Calculated properties

The recoil ejection of SiH2 from the surface of (2×1)-reconstructed Si0.5Ge0.5(100) surface with one H bonded to each dimer atom and 2.4 HF per nm² added afterward (single trajectory, recoil energy 5.216 eV, whole SiH2 group kicked along the outward surface normal, 2 Si–Ge bonds to the surface, group's Si atom 2.95 Å below the topmost atom, 1.22 nm² cell, 0 K) was studied in r²SCAN molecular dynamics, where its spin magnetic moment within the atom-centered spheres of the SiH2 at 145.3 fs into the trajectory equals 0.00 Bohr magnetons, its spin magnetic moment within the atom-centered spheres of the SiH2 at 178.3 fs into the trajectory equals 0.00 Bohr magnetons, its spin magnetic moment within the atom-centered spheres of the SiH2 at 214.3 fs into the trajectory equals 0.00 Bohr magnetons, its spin magnetic moment within the atom-centered spheres of the SiH2 at 253.3 fs into the trajectory equals 0.00 Bohr magnetons and its spin magnetic moment within the atom-centered spheres of the SiH2 at 296.8 fs into the trajectory equals 0.00 Bohr magnetons.